Computed values

At the r2SCAN+rVV10 level, aluminum silicon titanium barium oxide glass (Al₀.₄₅Si₀.₃₅Ti₀.₁₃Ba₀.₀₇O₁.₇₀₅) (remark: a learned potential made the glass) shows a glass-limit thermal conductivity at 300 K from Cahill's formula of 1.1 W/(m·K), a Cahill minimum lattice thermal conductivity κ_min at high temperature of 1.2 W/(m·K), a speed of sound (longitudinal) of 5.68 km s⁻¹ and a S-wave velocity of 3.20 km s⁻¹. At the r2SCAN+rVV10 level, lanthanum tantalum aluminum hafnium oxide glass (La₀.₅₃Ta₀.₂₇Al₀.₁₅Hf₀.₀₅O₁.₇₉₅) (remark: a learned potential made the glass) shows a glass-limit thermal conductivity at 300 K from Cahill's formula of 0.76 W/(m·K), a Cahill minimum lattice thermal conductivity κ_min at high temperature of 0.82 W/(m·K), a speed of sound (longitudinal) of 4.39 km s⁻¹ and a S-wave velocity of 2.24 km s⁻¹. At the r2SCAN+rVV10 level, IZO glass (Zn:In = 67:33) (remark: a learned potential made the glass) shows a vibrational specific heat (harmonic, T = 500 K) of 0.494 J g⁻¹ K⁻¹ and a vibrational specific heat (harmonic, T = 600 K) of 0.507 J g⁻¹ K⁻¹. At the r2SCAN+rVV10 level, zirconium titanium aluminum hafnium oxide glass (Zr₀.₇₁Ti₀.₁₄Al₀.₀₉Hf₀.₀₆O₁.₉₅₅) (remark: a learned potential made the glass; this method failed its lab check; its conductivities tend to be low) shows a 600 K thermal conductivity by the Allen-Feldman (AF) method of 1.23 W/(m·K).